When Co3 Os1 V4 (Im-3m) is calculated with OFR2 (remark: doubtful: it includes the strain energy of another functional's geometry), the ΔH_mix relative to VCo (Pm-3m) and VOs (Pm-3m) is -21.60 meV atom⁻¹.
When V4CoOs3 (Im-3m) is calculated with DFT (r2SCAN) (remark: doubtful: the reference from which the result counts may be unsound), the ΔH_mix relative to VCo (Pm-3m) and VOs (Pm-3m) is -46.32 meV atom⁻¹.